DFT results

Task: estimate the r²SCAN+U result for KFeO$_2$ (potassium ferrite) (space group I$\bar{4}$2d).
Answer: computed lowest direct bandgap 3.54 eV

Task: estimate the r²SCAN+U result for PdCu$_3$O$_4$ (space group Cmmm).
Answer: bulk elastic modulus 169 GPa

Task: estimate the r²SCAN+U result for W$_4$Co$_6$TlLi$_4$Rb$_3$O$_{22}$ (space group P1).
Answer: net magnetization 0.00 Bohr magnetons per atom

Q: What does DFT (r2SCAN) give for Ag4Cu5O10 (space group P-1)?
A: The bulk elastic modulus is 66 GPa.